DFT results

r²SCAN run on CsCl-type SmCd finished: computed bandgap energy = 0.00 eV